DFT results

Ag₃TaO₄ (C2/c, No. 15) was studied in DFT-r2SCAN, where its average Bader charge of Ag equals 0.63 e, its average Bader charge of Ta equals 2.77 e and its average Bader charge of O equals -1.16 e.
Y₂ZnGe₂ (C2/m, No. 12) was studied in DFT-r2SCAN, where its Y 4d PDOS at E_F (states/eV/Y atom) equals 0.52, its Zn 3d PDOS at E_F (states/eV/Zn atom) equals 0.016, its Ge 4s PDOS at E_F (states/eV/Ge atom) equals 0.019 and its Ge 4p PDOS at E_F (states/eV/Ge atom) equals 0.21.